DFT results

transition-state theory on HSE06-D3(BJ)//r²SCAN+rVV10 run on aminated (001) surface of monoclinic HfO2 with bridging NH2 and OH densities of 3.8 and 3.8 nm⁻², respectively, reaction N-H* + HfCl4 → N-HfCl3* + HCl at a full inhibitor layer of butanethiol (bound by BuSH + NH2* → C4H9S* + NH3; 3.8 per nm²), less one molecule per cell,, supercell area 1.06 nm², p_gas = 10 Pa (remark: not checked against measurements; an unconfirmed saddle; the slab has a lower form; with estimated vibrations) finished: log10 of the net rate per site in s⁻¹, ignoring competing reactions (150 °C) = -13.6, log10 of the net rate per site in s⁻¹, ignoring competing reactions (250 °C) = -8.5, log10 of the net rate per site in s⁻¹, ignoring competing reactions (350 °C) = -5.1